## AgBiSnSe4 (#74), 119Sn Mössbauer spectrum
r²SCAN+rVV10 results
Sn isomer shift relative to CaSnO3 or SnO2: 1.51 mm/s
quadrupole splitting ΔEQ of Sn: 0.46 mm/s
tin electric field gradient (Vzz): -5.47 ×10²¹ V/m²
tin electric field gradient (EFG) asymmetry parameter: 0.29

## LaMgInSn (#47), 119Sn Mössbauer spectrum
r2SCAN meta-GGA results
Sn isomer shift relative to CaSnO3 or SnO2: 2.17 mm/s
quadrupole splitting ΔEQ of Sn: -1.75 mm/s
tin electric field gradient (Vzz): 20.2 ×10²¹ V/m²
tin electric field gradient (EFG) asymmetry parameter: 0.53

## Ni6SnGe (#123), 119Sn Mössbauer spectrum
r2SCAN meta-GGA results
Sn isomer shift relative to CaSnO3 or SnO2: 1.43 mm/s
quadrupole splitting ΔEQ of Sn: -0.16 mm/s
tin electric field gradient (Vzz): 1.91 ×10²¹ V/m²
tin electric field gradient (EFG) asymmetry parameter: 0.00

## La2AgSn2 (#127), 119Sn Mössbauer spectrum
r2SCAN meta-GGA results
Sn isomer shift relative to CaSnO3 or SnO2: 2.00 mm/s
quadrupole splitting ΔEQ of Sn: 1.67 mm/s
tin electric field gradient (Vzz): -20.1 ×10²¹ V/m²
tin electric field gradient (EFG) asymmetry parameter: 0.12

## Li4RhSnO6 (C2), 119Sn Mössbauer spectrum
r2SCAN meta-GGA results
Sn isomer shift relative to CaSnO3 or SnO2: 0.34 mm/s
quadrupole splitting ΔEQ of Sn: -0.34 mm/s
tin electric field gradient (Vzz): 4.12 ×10²¹ V/m²
tin electric field gradient (EFG) asymmetry parameter: 0.08

## Au5AlSn (#15), 119Sn Mössbauer spectrum
r2SCAN meta-GGA results
Sn isomer shift relative to CaSnO3 or SnO2: 2.25 mm/s
quadrupole splitting ΔEQ of Sn: 1.79 mm/s
tin electric field gradient (Vzz): -19.0 ×10²¹ V/m²
tin electric field gradient (EFG) asymmetry parameter: 0.93

## Y2ZnSnGe (#59), 119Sn Mössbauer spectrum
r2SCAN meta-GGA results
Sn isomer shift relative to CaSnO3 or SnO2: 1.85 mm/s
quadrupole splitting ΔEQ of Sn: -0.31 mm/s
tin electric field gradient (Vzz): 3.40 ×10²¹ V/m²
tin electric field gradient (EFG) asymmetry parameter: 0.85

## RuCuSn4 (#140), 119Sn Mössbauer spectrum
r2SCAN meta-GGA results
Sn isomer shift relative to CaSnO3 or SnO2: 2.04 mm/s
quadrupole splitting ΔEQ of Sn: -0.91 mm/s
tin electric field gradient (Vzz): 9.78 ×10²¹ V/m²
tin electric field gradient (EFG) asymmetry parameter: 0.90

## PtSnSi (#166), 119Sn Mössbauer spectrum
r2SCAN meta-GGA results
Sn isomer shift relative to CaSnO3 or SnO2: 2.35 mm/s
quadrupole splitting ΔEQ of Sn: 0.01 mm/s
tin electric field gradient (Vzz): -0.134 ×10²¹ V/m²
tin electric field gradient (EFG) asymmetry parameter: 0.00

## Rh2SnP (#59), 119Sn Mössbauer spectrum
r2SCAN meta-GGA results
Sn isomer shift relative to CaSnO3 or SnO2: 1.86 mm/s
quadrupole splitting ΔEQ of Sn: -0.91 mm/s
tin electric field gradient (Vzz): 10.2 ×10²¹ V/m²
tin electric field gradient (EFG) asymmetry parameter: 0.70

## AlSnSe2 (#140), 119Sn Mössbauer spectrum
r²SCAN+rVV10 results
Sn isomer shift relative to CaSnO3 or SnO2: 3.42 mm/s
quadrupole splitting ΔEQ of Sn: 3.06 mm/s
tin electric field gradient (Vzz): -36.9 ×10²¹ V/m²
tin electric field gradient (EFG) asymmetry parameter: 0.00

## Hf4ZnSnC2 (#187), 119Sn Mössbauer spectrum
r2SCAN meta-GGA results
Sn isomer shift relative to CaSnO3 or SnO2: 2.01 mm/s
quadrupole splitting ΔEQ of Sn: 2.46 mm/s
tin electric field gradient (Vzz): -29.7 ×10²¹ V/m²
tin electric field gradient (EFG) asymmetry parameter: 0.00

## Ca2Ni2Sn (C2/c), 119Sn Mössbauer spectrum
r2SCAN meta-GGA results
Sn isomer shift relative to CaSnO3 or SnO2: 1.73 mm/s
quadrupole splitting ΔEQ of Sn: 0.41 mm/s
tin electric field gradient (Vzz): -4.96 ×10²¹ V/m²
tin electric field gradient (EFG) asymmetry parameter: 0.17

## Pd9GaSn2 (P4/mmm), 119Sn Mössbauer spectrum
r2SCAN meta-GGA results
Sn isomer shift relative to CaSnO3 or SnO2: 1.67 mm/s
quadrupole splitting ΔEQ of Sn: -0.02 mm/s
tin electric field gradient (Vzz): 0.21 ×10²¹ V/m²
tin electric field gradient (EFG) asymmetry parameter: 0.00

## Ga2Sn (P63/mmc), 119Sn Mössbauer spectrum
r2SCAN meta-GGA results
Sn isomer shift relative to CaSnO3 or SnO2: 3.06 mm/s
quadrupole splitting ΔEQ of Sn: 0.07 mm/s

## CuSnGeTe3 (#11), 119Sn Mössbauer spectrum
r²SCAN+rVV10 results
Sn isomer shift relative to CaSnO3 or SnO2: 3.27 mm/s
quadrupole splitting ΔEQ of Sn: 0.34 mm/s
tin electric field gradient (Vzz): -4.05 ×10²¹ V/m²
tin electric field gradient (EFG) asymmetry parameter: 0.33